monoclinic KCsO2Cl (space group Cm) by HSE06 → ΔH_f -1.12 eV/atom